Formula, Space group, System, Theory, Remark, Result
Ru₂BaSrO₆, Fm-3m, "(001) biaxial strain, ε = -4.5%", DFT-PBE, -, density of states within about 0.2 eV of the Fermi energy 0.726 states/eV per atom; E(ε) − E(0) 48.09 meV per atom; mean biaxial stress (tension positive) -12.36 GPa
CdIBr, P4/nmm, -, WC, -, density of states within about 0.2 eV of the Fermi energy 0.146 states/eV per atom
ZrOHCl, Pmm2, -, SCAN, -, density of states within about 0.2 eV of the Fermi energy 0.499 states/eV per atom; ⟨vF⟩ 2.269 10⁵ m/s
AuHfGe, P-62m, 2 GPa, LDA (VWN), -, density of states within about 0.2 eV of the Fermi energy 0.597 states/eV per atom
GaBiSb₂Te₆, R3m, -, r2SCAN+D3(BJ), -, density of states within about 0.2 eV of the Fermi energy 0.119 states/eV per atom
MoSiC2, P3m1, "+2.4% biaxial strain in the (0001) plane, other dimensions held", DFT-PBE, -, density of states within about 0.2 eV of the Fermi energy 0.312 states/eV per atom; ⟨vF⟩ 3.313 10⁵ m/s; E(ε) − E(0) 20.04 meV per atom; mean biaxial stress (tension positive) 10.76 GPa
Ni₄FeNd, P-6m2, 4 GPa, DFT-PBEsol, doubtful, density of states within about 0.2 eV of the Fermi energy 3.114 states/eV per atom; spin polarization near EF 50.65 %
CoNiO2, P4/mmm, -, DFT-PBEsol, not the ground state; doubtful, density of states within about 0.2 eV of the Fermi energy 1.542 states/eV per atom